Computed values

With r2SCAN, we obtain for an O vacancy near the interface of SiO2 on the polar faces of 4H-SiC (C-face (000-1) 4H-SiC/a-SiO2 interface 2, site 2.5 Å into the SiO2, bonded to 2 Si) (remark: one site in one model; a metastable level in HSE06; the same calculation in HSE06 missed its lab check) a defect level (+2/+1) above EV of 4H-SiC of 0.33 eV.
Calculations on the hydrolytic cleavage by liquid water of the Si–O bond in Si(NH2)3-OSiH3 (a molecular model of SiO_xN_y) (associative route in pure H₂O, 3 explicit waters in addition to the reactants) with ωB97M-V/C-PCM//B3LYP-D4 (remark: this method missed its lab check) yield a ΔG(separated reactants → reactant complex) at 25 °C of 20.9 kJ/mol, a Gibbs energy of activation for TS1 measured from the separated reactants (Si-O formation and H transfer, 25 °C) of 80.9 kJ/mol, a Gibbs free energy of the first intermediate (adduct) relative to the separated reactants at 25 °C of 78.3 kJ/mol, a G_rel of intermediate 2 (adduct, 25 °C, reference: reactants at infinite separation) of -2.4 kJ/mol, a relative Gibbs energy of the third transition state (hydrogen transfer, 25 °C, separated reactants = 0) of 28.0 kJ/mol and a G(INT3, adduct) − G(separated reactants) at 25 °C of 3.2 kJ/mol.